First-principles data

Calculations on Sn₄Cu₃Au (space group P3̄m1, #164) with r2SCAN yield a density of states within about 0.4 eV of the Fermi energy of 0.341 states/eV per atom.